| Crystal | Space group | Case | Theory | Hole effective mass (harmonic mean over directions) [m_0] |
|---|---|---|---|---|
| TiSi3O8 | R3m, No. 160 | applied [0001]–[1-100] shear of +3.38% | DFT (PBE) | 1.456 |